Simulation summary

WC run on Mg₃CuGa₂Al₃ (space group P-62m, hexagonal) finished: density of states within about 0.2 eV of the Fermi energy = 0.307 states/eV per atom
PBEsol run on VIr3 (space group Pm-3m) finished: stiffness matrix element C44 = 288.2 GPa, polycrystalline Poisson's ratio ν (Hill average) = 0.230, polycrystalline longitudinal elastic wave velocity v_l = 5.933 km/s, polycrystalline transverse sound velocity = 3.512 km/s, Debye temperature from elastic constants = 484.3 K
PET-OMAD-S (machine-learned potential) run on Sr₃SeTe₂ (space group P-3m1, trigonal) finished: stiffness matrix element C44 = 31.03 GPa, polycrystalline Poisson's ratio ν (Hill average) = 0.246, polycrystalline longitudinal elastic wave velocity v_l = 3.715 km/s, polycrystalline transverse sound velocity = 2.157 km/s, Debye temperature from elastic constants = 220.3 K
LDA run on ruthenium monophosphide (space group Cmcm, orthorhombic) finished: density of states within about 0.2 eV of the Fermi energy = 0.491 states/eV per atom, average v_F = 5.468 10⁵ m/s